First-principles data

r2SCAN+rVV10 run on monoclinic As2BaGa2 (space group P2_1/c) finished: closest Ga–As contact distance = 2.50 angstrom, Ga–Ga nearest-neighbor distance = 2.50 angstrom, closest Ba–As contact distance = 3.26 angstrom
r2SCAN meta-GGA run on rhombohedral CN4Ti5 (space group R-3m) finished: transition temperature Tc calculated with μ* set to 0.10 = 11 K, transition temperature Tc calculated with μ* set to 0.16 = 5.5 K
r2SCAN + spin-orbit coupling run on podlesnoite (BaC2Ca2F2O6), free carriers (electrons) finished: thermopower S with 1e+18 carriers/cm³ at room temperature = -596 uV/K, thermopower S with 1e+19 carriers/cm³ at room temperature = -399 uV/K, thermopower S with 1e+20 carriers/cm³ at room temperature = -212 uV/K, thermopower S with 1e+21 carriers/cm³ at room temperature = -63 uV/K
r2SCAN and r2SCAN+rVV10 run on monoclinic PdS3Sn (space group C2/m) finished: max. polar LO freq. = 386 cm^-1
HSE06 hybrid DFT run on monoclinic AgAsF6Se3 (space group C2/m) finished: high-frequency relative permittivity = 3.41, RI = 1.85, birefringence = 0.179, sub-bandgap reflectance = 0.088, high-frequency polarizability α∞ = 19.5 Å³ per formula unit
r2SCAN+rVV10 run on orthorhombic CsErTe3Zn (space group Cmcm), at 300 kelvin finished: median velocity of phonons carrying heat along the worst-conducting direction = 0.72 km/s, median phonon scattering time for heat-carrying modes in the direction of poorest heat conduction = 15 ps
r2SCAN meta-GGA run on rhombohedral AuPSi (space group R3m) (remark: signs depend on the cell's orientation) finished: clamped-ion electro-optic coefficient r33 = 1.15 pm/V, clamped-ion electro-optic coefficient r22 = -0.03 pm/V, clamped-ion electro-optic coefficient r13 = 0.04 pm/V, clamped-ion electro-optic coefficient r51 = 0.04 pm/V
r2SCAN+rVV10 run on Na8UO6 (space group R-3), at 600 K finished: third- to second-order force ratio F3/F2 in percent at classical thermal displacements = 27, percent 4-phonon contribution to τ⁻¹ of heat-carrying phonons = 10, tunnelling contribution as a percentage of thermal conductivity = 14
HSE06 hybrid DFT run on CaAgScS3 (space group P21/m) finished: high-frequency relative permittivity = 6.30, RI = 2.51, birefringence = 0.124, sub-bandgap reflectance = 0.185, high-frequency polarizability α∞ = 18.8 Å³ per formula unit
r2SCAN meta-GGA run on tetragonal GdKNaO5Ta (space group P4/nmm) finished: upper limit of the phonon spectrum = 843 cm^-1, ωLO,max at Γ = 842 cm^-1, centroid of the phonon DOS = 307 cm^-1, Debye temp. (from avg. phonon frequency) = 590 K, largest phonon band gap = 44 cm^-1, zero-point vibrational energy (ZPVE) = 57.2 meV atom⁻¹
HSE06 hybrid DFT run on orthorhombic ScCrO3 (scandium chromite) (space group Pnma), Cr 2p3/2 XPS peak finished: EB measured from E_VBM = 573.32 eV
r2SCAN+rVV10 run on rhombohedral Cr3GaTe8V (space group R3m) (remark: may be too low, without LO-TO splitting) finished: upper limit of the phonon spectrum = 241 cm^-1